Computed values

optPBE-vdW predicts that a Co$_{\mathrm{Pd}}$ center in BaCa$_{3}$Pd (space group I4mm) (substituted fraction x = 1/5) (remark: doubtful: it includes the strain energy of another functional's geometry) has a substitution energy of 2.01 eV.
DFT-PBEsol gives Ba$_{2}$SrCaSeS$_{3}$ (space group Pm) a longitudinal speed of sound in a polycrystal of 4.579 km/s, a transverse speed of sound in a polycrystal of 2.632 km/s and an elastic Debye temperature of 284.1 K.
DFT-r2SCAN gives a (10-10)-oriented Ta$_{2}$Ni$_{3}$Al surface (space group P6$_{3}$/mmc) (12.6 Å thin film) a work function of 4.35 eV.
DFT-HSE06 predicts that NaGeP (space group R3m) has a theoretical widest gap near the Fermi level of 1.156 eV and a theoretical gap between filled and empty levels of 1.156 eV.
DFT-HSE06 predicts that a Cs$_{\mathrm{Ba}}$ center (14-fold site) in Ba$_{5}$Bi$_{3}$ (space group P6$_{3}$/mcm) (substituted fraction x = 1/20) has a density of states within about 0.4 eV of the Fermi level of 0.303 states/eV per atom.
r²SCAN-L gives a (100)-oriented CaRuGa$_{2}$ surface (space group Pnma) (11.0 Å thin film) a density of states within about 0.2 eV of the Fermi level of 0.521 states/eV per atom.
DFT-r2SCAN gives a neutral Mg$_{\mathrm{Ag}}$ center in Ba$_{4}$MgAg$_{2}$ (space group P6$_{3}$/mmc) (42-atom supercell) a density of states within about 0.4 eV of the Fermi level of 0.924 states/eV per atom.
DFT-HSE06 predicts that Zn3CdSTe3 (space group R3m) has a volume of 28.0 Å³ per atom.